C13H12BrCl2NO5 in P-1 by r2SCAN+rVV10 shifted to the HSE06 gap => refractive index at 589 nm (at 38° from a) 1.62, refractive index at 589 nm (at 40° from c) 1.84, refractive index at 589 nm (at 42° from b) 1.99